1. Pb2HgCl6 (space group I4/mmm): SevenNet-0 (machine-learned potential) (remark: without LO-TO splitting) maximum zone-center phonon frequency (no LO-TO splitting) 219 cm^-1
2. In5NAs4 (space group I-4m2): PET-OMat-S (machine-learned potential) elastic constant C44 35.34 GPa, Poisson's ratio from the Hill-averaged bulk and shear moduli 0.290, hardness (Vickers, empirical estimate) 4.112 GPa, polycrystalline longitudinal sound velocity 4.056 km s⁻¹, polycrystalline transverse sound velocity 2.207 km s⁻¹, θD from the mean sound velocity 246.3 K